When SnTiBr6 in Fm-3m is calculated with hybrid DFT (HSE06) (remark: doubtful: it includes the strain energy of another functional's geometry), the formation energy is -1.04 eV/atom.

We ran MS-PBEl on Pd₃Rh₅W in Imm2 (remark: doubtful: it includes the strain energy of another functional's geometry) and found that its formation energy is -0.10 eV/atom.

When Au₄Mg₃Mn in I4/mmm is calculated with SevenNet-l3i5 (machine-learned potential), the formation energy is -0.46 eV/atom.

When MgS₂Sn in Pmm2 is calculated with rSCAN (remark: doubtful: it includes the strain energy of another functional's geometry), the formation energy is -0.96 eV/atom.